{"compound": "trigonal GaIn2P3", "space_group": "P3m1", "system": "neutral vacancy on the P sublattice (VP) (site 6 of 6), 36-site supercell", "method": "r²SCAN", "average outward displacement of the defect's nearest neighbors [Å]": -0.057, "maximum host-atom displacement [Å]": 0.612}
{"compound": "rhombohedral GaIn2Sc2N5", "space_group": "R3m", "system": "neutral vacancy on the N sublattice (VN) (site 2 of 5), 30-site supercell", "method": "LDA", "average outward displacement of the defect's nearest neighbors [Å]": 0.028, "maximum host-atom displacement [Å]": 0.106}
{"compound": "orthorhombic Zn2Cd2S3Se", "space_group": "Pmm2", "system": "neutral vacancy on the S sublattice (VS) (next to 2 Cd and 2 Zn), 32-site supercell", "method": "LDA", "average outward displacement of the defect's nearest neighbors [Å]": -0.220, "maximum host-atom displacement [Å]": 0.636}
{"compound": "Na2H", "space_group": "P-3m1", "system": "neutral H vacancy, 27-atom cell", "method": "r²SCAN", "average outward displacement of the defect's nearest neighbors [Å]": 0.059, "maximum host-atom displacement [Å]": 0.060}
{"compound": "tetragonal CuW", "space_group": "P4/mmm", "system": "neutral vacancy on the W sublattice (VW), (001)-oriented, in-plane biaxial strain of -3%, supercell size 32 atoms", "method": "GGA-PBEsol", "average outward displacement of the defect's nearest neighbors [Å]": -0.041, "maximum host-atom displacement [Å]": 0.119}
{"compound": "rhombohedral SnSSe", "space_group": "R3m", "system": "neutral Se antisite on the Sn site (SeSn) (site 2 of 2), 24-site supercell", "method": "GGA-PBEsol", "average outward displacement of the defect's nearest neighbors [Å]": -0.039, "maximum host-atom displacement [Å]": 0.058}
{"compound": "trigonal ZnCd2MgS4", "space_group": "P3m1", "system": "neutral vacancy on the Zn sublattice (VZn), 32-site supercell", "method": "GGA-PBEsol", "average outward displacement of the defect's nearest neighbors [Å]": 0.013, "maximum host-atom displacement [Å]": 0.274}
{"compound": "trigonal In6P3AsSb2", "space_group": "P3m1", "system": "neutral Sb antisite on the In site (SbIn) (site 6 of 6), 36-site supercell", "method": "GGA-PBE", "average outward displacement of the defect's nearest neighbors [Å]": 0.113, "maximum host-atom displacement [Å]": 0.166}